DFT results

ωB97M-V//ωB97X-D3(BJ) gives the gas-phase protolysis Rh(EtCp)(chd) + HCl → Rh(chd)Cl + EtCpH (EtCpH: 1-ethylcyclopentadiene, chd: 1,3-cyclohexadiene) (remark: this method missed its lab check on activation energies; the saddle lies below the separated products) a Δ‡H at 298 K (singlet PES, referenced to separated reactants) of 85.6 kJ mol⁻¹.